Simulation summary

compound	symmetry	theory	net moment [μB per atom]
intermetallic Th2Co15Al2	R-3m, No. 166	DFT (r2SCAN)	1.2
LaAgAu	I4mm	DFT (r2SCAN)	0.0